DFT results

Si: silicon with 2 Si removed, in charge state +1, structure d0893d by PBEsol => total energy change from the initial state -1.22 eV